Calculated properties

crystal  case  functional  remark  result
4H-SiC(0001):H, one H per outermost Si atom  recoil ejection of C from the surface, kick 25° from the outward normal at a random open azimuth to the C atom, which has 4 C-Si bonds to the surface and lies 2.10 Å below the highest atom, 0.98 nm² cell at 0 K  r2SCAN molecular dynamics  not checked against measurements; it probably has to squeeze past another atom  threshold recoil energy E$_{th}$ 19.2 eV; threshold recoil energy as a multiple of the removal energy without relaxation 1.45
O(2×1)/W(110) with threefold-hollow adsorption at θ_O = 0.5  Cl atom (in Cl3Ti; bonded to Ti, and to W of the surface) of the adsorbed product of the step TiCl4 → TiCl3* + Cl*, coverage 0.88 per nm²  PBEsol ΔSCF on r2SCAN+rVV10 geometries  its lab check passed, but had no case like this; the product may have lower forms  Cl 2p3/2 binding energy (referenced to the Fermi level, calibrated to one measured line) 198.98 eV